Calculated properties

| Formula | Symmetry | Case | Functional | Remark | Single stable charge state of the dopant [e] |
|---|---|---|---|---|---|
| BiSbTe3 | P2/m, No. 10 | Al atom occupying a Bi lattice site, ordered phase of the alloy | r2SCAN+rVV10 with HSE06 band edges | a further charge may be stable; this method missed its lab check | 0.00 |